Computed values

r2SCAN+rVV10 run on non-crystalline InGaZnO4 carrying 6.9 OH per nm² of surface, surface O atom (bonded to Zn, and to W of the adsorbate; 0.3 Å below the adsorbate-free surface's top heavy atom) beside intact adsorbed WF6, coverage 0.86 per nm² (remark: one small patch, and a learned potential made the glass; the surface is metastable, as it has a lower form; a bond of the surface opens) finished: d(O–Zn) = 2.00 Å, O(surface)-W(adsorbate) bond distance = 1.78 Å